Q: What does RPBE on rescaled r2SCAN geometries give for N trapped at a vacancy of Al in RuAl (Pm-3m) (N next to 1 Al and 4 Ru, one Ru atom moved from its own site to a site of Al, including the vacancy's formation, N taken from N2 gas, removed Al referred to the pure element) (remark: not checked against measurements)?
A: The solution energy without ZPE correction is 3.95 eV and the heat of solution with the ZPE correction calculated in r2SCAN is 3.99 eV.

Task: estimate the HSE06//r2SCAN+rVV10 result for the removal of one surface atom as Ge(g) on bare Si0.5Ge0.5(100), with buckled dimers (p(2×2)) (1.23 nm² surface cell) (remark: not checked against measurements; an upper bound; one random arrangement of the alloy).
Answer: removal energy of the most easily removed site found, with surface species providing any ligands 4.98 eV

Task: estimate the HSE06 + transition-state theory with a kT/h prefactor result for a Si dangling bond (backed by three Si, a centre of the Pb family) near the interface of SiO2 on Si(001) (0.9 Å into the Si from interface 1, total charge +1, reaction: Si-H + H on an anion → bare Si + H2) (remark: one path at one site in one model; the H2 is bound to the site; may include a change elsewhere in the stack; the reactants have a lower arrangement; this method missed its lab check).
Answer: log₁₀ of the forward reaction rate (s⁻¹) including zero-point energy at 125 °C 2.7 and log₁₀ of the forward reaction rate (s⁻¹) including zero-point energy at 400 °C 7.1

Task: estimate the LAK on r2SCAN geometries result for an O atom (bonded to 2 In and 2 Zn; 3.68 Å from the defect) at an O vacancy holding two H (charge 0; as two H on metals; the missing O was bonded to 2 In and 1 Ga; nearest metals Ga at 1.9 Å, In at 2.0 Å, In at 2.5 Å, Zn at 3.1 Å and Ga at 3.4 Å) in amorphous InGaZnO4 (cooled at 3 K/ps) (remark: such values missed their lab check; a learned potential made the glass).
Answer: ¹⁷O NMR quadrupolar coupling parameter C_Q -1.46 MHz

Q: What does transition-state theory on r2SCAN+rVV10 give for the reaction SiH3CH3(g) → SiH2CH3* + H* (dissociative adsorption) at the two atoms of one dimer (bare Si and bare Si) on clean Si(001)-(2×1) surface with a nearby Ga atom in the nearest equivalent top site without a bond to the reaction site (2.36 nm² surface cell) (remark: this method missed its lab check on barriers)?
A: The log10 k (s⁻¹) for barrier crossing from the adsorbed state, 800 °C is 10.9 and the log10 k (s⁻¹) for barrier crossing from the adsorbed state, 1000 °C is 11.0.

Task: estimate the transition-state theory on PBE0-D3(BJ)//ωB97M-V result for the gas-phase reaction Ti(nPr)4 → TiH(nPr)3 + propene (remark: not checked against measurements; the saddle lies below the separated products).
Answer: log10 of the first-order rate coefficient at the high-pressure limit, in s⁻¹, at 200 °C -1.1, log10 of the first-order rate coefficient at the high-pressure limit, in s⁻¹, at 300 °C 1.3 and log10 of the first-order rate coefficient at the high-pressure limit, in s⁻¹, at 400 °C 3.0

Q: What does PBE0-D3(BJ)/SMD//B3LYP-D4 give for the aqueous cleavage of the P-O bond of [PH(O)2-OPH(O)2]²⁻ by water (model with 3 extra explicit waters, reacting associatively in pure water) (remark: this method missed its lab check; continuum solvation is poor at so high a charge)?
A: The Gibbs free energy barrier at 25 °C (largest rise from the reactants or any preceding minimum) is 129.2 kJ mol⁻¹ and the common logarithm of the transition-state theory (TST) rate per bond per second in pure water at 25 °C is -9.8.

Q: What does PBEsol + Kubo-Greenwood give for random substitution of cobalt by silicon in CoSi2 (#225) (Co-site fraction 9%, overall site fraction 2.9/100, no phonons, direction-averaged) (remark: not checked against measurements)?
A: The residual electrical resistivity is 24.0 μΩ cm and the ratio of residual resistivity ρ_0 to defect content is 8.3 μΩ cm per % of sites.

Task: estimate the CCSD(T)//ωB97X-D3(BJ) result for the gas-phase dissociative ionization e⁻ + Me2CO → CH3CO + CH3⁺ + 2 e⁻ (parent molecule: acetone).
Answer: E_th (thermochemical, 0 K) 13.37 eV

Task: estimate the r2SCAN-D4/SMD//B3LYP-D4 with 12 explicit outer waters result for the aqueous equilibrium [Cu(H2O)6]²⁺ + Br⁻ ⇌ [CuBr(H2O)4]⁺ + 2 H2O (remark: the same calculation in ωB97M-V/SMD missed its lab check; the method's mean absolute error on like measurements is 1.9 log units).
Answer: binding constant expressed as log10 K at 25 °C 3.0

Task: estimate the r2SCAN with HSE06 band edges result for W at the Hf position (W_Hf) in ferroelectric orthorhombic HfO2.
Answer: highest thermodynamically stable charge state 2 e and lowest value of q among the stable charge states -4 e

Task: estimate the r2SCAN-D4//ωB97X-D3(BJ) result for the gas-phase dissociative ionization e⁻ + WCp2 → WCp + Cp⁺ + 2 e⁻ (remark: not checked against measurements; a ground state's spin is unsure; a structure keeps a stray imaginary mode).
Answer: E_th (thermochemical, 0 K) 13.90 eV

Q: What does RPBE//rev-vdW-DF2 give for the dissociation step *CH3NH → *CH3 + *NH on the Al-terminated (001) facet of theta-phase CuAl2?
A: The E_a from the adsorbed reactant is 1.82 eV.

Task: estimate the rev-vdW-DF2//r2SCAN+rVV10 result for the etch step (*Si)2(*SiCl)SiCl + HCl(g) → (*Si)(*SiCl)SiCl2 + *SiH (HCl breaking the Si-Si back bond; biaxially strained by +2%) on Si(100)-(2×1), with one Cl on each dimer atom (1.23 nm² cell) (remark: r2SCAN+rVV10 missed its lab check on barriers).
Answer: E_act (adsorbed reactants → TS) 1.34 eV, transition state energy E_TS referenced to the free reactants 1.19 eV, reverse barrier 1.18 eV and overall forward barrier (maximum energy rise between any two states in reaction order) 1.34 eV

Q: What does LC-ωPBE-D3(BJ)/SMD//B3LYP-D4 give for the aqueous oxidation of the Si-Si bond of SiH-Si at a corner of a ten-atom cage cut from silicon and capped with H, as on a (111) face (a cluster model of silicon) by HO2⁻ (stepwise oxidative pathway, 1 M etchant, 3 added explicit waters) (remark: this method missed its lab check; the change with temperature is unreliable)?
A: The common logarithm of the transition-state theory (TST) rate per bond per second in 1 molar etchant at 80 °C is 0.7.

Task: estimate the DFT-PBEsol result for the band of the bend of OH bonded to two Al and Hf (the lower in wavenumber of 2 such; 2 modes per cell) at the reacting site before the step O-H* + O-HfCl3* → (O)2HfCl2* + HCl (earlier: HfCl4 binds at O-H and loses Cl as HCl) on hydroxylated α-Al2O3(0001) surface with 15.3 bridging OH groups per nm² (cell area 1.4 nm²) (remark: not checked against measurements; rough, from few k-points).
Answer: infrared intensity per cell, sum of the two in-plane polarizations 730 km/mol

Task: estimate the rev-vdW-DF2 result for the surface reaction CH3NC_ads → CH2NC_ads + H_ads on CoSi(100), Co/Si termination (remark: not checked against measurements).
Answer: ΔE_rxn (species adsorbed separately) 0.58 eV

Task: estimate the ωB97X-D3(BJ) result for gaseous PH(NH2)⁻ (singlet, anion of: amidohydridophosphorus).
Answer: center–ligand internuclear distance R(P–H) 1.446 Å, distance between the phosphorus and nitrogen atoms 1.798 Å and angle subtended at P by H and N 100 °

Q: What does r2SCAN ΔSCF on r2SCAN+rVV10 geometries give for a Si atom (in C3H9Si; bonded to 3 C, and to O of the surface) of reacted SiMe3Cl (split into C3H9Si (on O) and Cl (on Zr)) on monoclinic ZrO2(-111) hydroxylated to 4.5 bridged OH groups/nm² (surface coverage 0.75 nm⁻²) (remark: its lab check passed, but had no case like this; other products may be lower)?
A: The Si 2p3/2 XPS binding energy referred to the vacuum level of the surface before adsorption and calibrated to a single measured peak is 106.00 eV.

Q: What does transition-state theory on optB88-vdW//r2SCAN+rVV10 give for MoO2Cl2 adsorbed on a full inhibitor layer of (dimethylamino)trimethylsilane (bound by SiMe3(NMe2) → SiC3H9* + C2H6N*; 1.3 per nm²), less one molecule per cell, on bare C54-TiSi2(001) (1.57 nm² cell, gas at 10 Pa) (remark: not checked against measurements; its electronic state is in doubt; the slab has a lower form; with estimated vibrations)?
A: The log10 θ_eq of the intact molecule at 400 °C, neglecting reactions is 0.0.

Task: estimate the ωB97M-V//ωB97X-D3(BJ) result for the gas-phase protolysis Ir(EtCp)(chd) + HI → Ir(chd)I + EtCpH (EtCpH: 1-ethylcyclopentadiene, chd: 1,3-cyclohexadiene) (remark: this method missed its lab check on activation energies; the saddle lies below the separated products).
Answer: singlet TS enthalpy relative to isolated reactants (T = 298 K) 80.4 kJ mol⁻¹

Q: What does HSE06 ΔSCF give for a Zn atom (bonded to 4 O at 1.90 to 2.08 Å; 3.9 Å into the amorphous InGa3Zn2O8 from the interface) in a stack of a-Al2O3/a-InGa3Zn2O8 stack (remark: atoms' shifts narrowly missed their lab check; one small model of the interface)?
A: The Zn 2p core-level shift with respect to the mean binding energy in the a-InGa3Zn2O8 interior is 0.45 eV.

Task: estimate the rev-vdW-DF2 result for pseudomorphic Ni on monolayer h-BN (remark: the same calculation in r2SCAN+rVV10 missed its lab check on wetting; a layer relaxed to another structure in this method).
Answer: ΔE per atom for adding monolayer 1 from unstrained bulk metal (< 0 for wetting) 1.38 eV, energy per atom to add ML 2, referenced to strain-free bulk metal -0.09 eV and γ(1 ML/substrate) − γ(bare substrate), with μ_metal = E_bulk 4.06 J m⁻²

Q: What does LAK on r2SCAN geometries give for an O atom (neighbours Ga at 1.78 Å (which has 4 O), Ga at 1.78 Å (3 O); 3.3 Å from the defect) at an O vacancy (charge +1; the missing O was bonded to 4 Ga; nearest metals Ga at 1.7 Å, Ga at 2.1 Å, Ga at 2.2 Å, Ga at 2.3 Å and Ga at 3.3 Å) in a-Ga2O3 (remark: a learned potential made the glass; this form is never the stable one in HSE06)?
A: The atomic s spin population ρ_s in the PAW sphere is 0.003 electrons and the α minus β p-electron population in the atom's PAW sphere is 0.055 electrons.

Task: estimate the r2SCAN+rVV10 result for the reaction N-H* + Ru(tmm)(CO)3 → N-Ru(CO)3(tmm·H)* (Ru(tmm)(CO)3 = tricarbonyl(trimethylenemethane)ruthenium) at a full inhibitor layer of butyltrihydroxysilane (bound by Si(nBu)(OH)3 + NH2* → SiC4H11O3* + NH3; 3.4 per nm²), less one molecule per cell, on amorphous Si3N4 film surface with NH2 and NH site densities of 4.3 and 4.3 nm⁻², respectively (1.16 nm² supercell) (remark: one patch of a glass that a learned potential made; the reference layer relaxed to a lower form; the slab has a lower form).
Answer: Bader charge of the reacting N atom at the transition state -1.61 e, Bader charge of the reacting H atom at the transition state 0.35 e, Bader charge of the reacting Ru atom at the transition state 1.00 e and Bader charge of the reacting C atom at the transition state -0.22 e

Q: What does r2SCAN+rVV10 give for the Pt(001)/P4mm-BaTiO3(001)/Pt(001) junction in short circuit (17 cation planes thick, ending in TiO2, at -2% biaxial strain, fcc Pt strained to fit the film, abrupt single-domain model, planes counted from the interface that the polarization points away from) (remark: not checked against measurements)?
A: The cation ⟨q_Bader⟩ in cation layer 1 is 2.19 e, the cation ⟨q_Bader⟩ in cation layer 2 is 1.57 e, the cation ⟨q_Bader⟩ in cation layer 3 is 2.28 e, the cation ⟨q_Bader⟩ in cation layer 4 is 1.56 e, the cation ⟨q_Bader⟩ in cation layer 5 is 2.28 e and the cation ⟨q_Bader⟩ in cation layer 6 is 1.56 e.

Task: estimate the scalar-relativistic ωB97M-V result for the isolated neutral Cs–Lu diatomic system (head-on impact, CM-frame energies, lowest electronic state obtained) (remark: not checked against measurements).
Answer: apsis of the collision at 1 eV 2.634 Å, apsis of the collision at 3 eV 2.325 Å, apsis of the collision at 10 eV 1.964 Å, apsis of the collision at 30 eV 1.629 Å, apsis of the collision at 100 eV 1.286 Å and apsis of the collision at 300 eV 1.003 Å

Q: What does DFT-HSE06 give for Rh at the Mg position (Rh_Mg) in MgO?
A: The zero-phonon line for hole capture in charge state 0 is 3.71 eV, the E_rel (h⁺ capture at q = 0) is 1.54 eV, the mean energy of the phonons coupled to hole capture by a centre of charge 0 is 69 meV, the Huang–Rhys factor S (lower bound, hole capture, q = 0) is 22.3, the ΔE_b (classical, nonradiative hole capture, q = 0) is 0.76 eV and the E_em (radiative h⁺ capture, initial charge 0) is 2.16 eV.

Task: estimate the r2SCAN on r2SCAN+rVV10 geometries result for a C atom (in C2H5Zn; bonded to 3 H and C) of reacted ZnEt2 (split into C2H5Zn (on Mo) and C2H5 (on Mo)) on 0.5 ML O(3-fold hollow)/Mo(110)-(2×1) (surface coverage 0.89 nm⁻²) (remark: other products may be lower).
Answer: initial-state Bader charge of C (no core hole) 0.08 e, Bader atomic charge q(C) in the core-hole final state, hole charge counted -1.09 e and change in adsorbate Bader electron population from the ground state to the core-hole state (overestimates electron transfer) 0.49

Task: estimate the rev-vdW-DF2 result for Rh(CH2CHCH2)3* + O* → Rh(CH2CHCH2)2* + CH2CHCH2O* on Rh(111) predosed to 10.2 O per nm² (surface cell area 1.57 nm²) (remark: this method missed its lab check on clean surfaces' barriers; only an estimate, as no saddle converged).
Answer: E_a relative to separately adsorbed reactants 1.09 eV

Task: estimate the HSE06-D3(BJ)//r2SCAN+rVV10 result for the reaction Mo(cht)(CO)3 → Mo(cht)(CO)2* + CO (Mo(cht)(CO)3 = tricarbonyl(cycloheptatriene)molybdenum) at a full inhibitor layer of acetic acid (bound by AcOH + OH* → C2H3O2* + H2O; 3.4 per nm²), less one molecule per cell, on amorphous SiO2 with 4.1 OH per 100 Å² of surface (1.45 nm² supercell) (remark: not checked against measurements; one patch of a glass that a learned potential made; the slab has a lower form).
Answer: net reaction energy with reactants and products at infinite separation 1.03 eV

Q: What does rev-vdW-DF2 give for one Sn atom on free-standing monolayer 1H-TaS2 with one S vacancy in the upper face (where it lands from above) (remark: the same calculation in r2SCAN+rVV10 missed its lab check)?
A: The signed height from the midplane of the layer, positive above is 2.58 Å.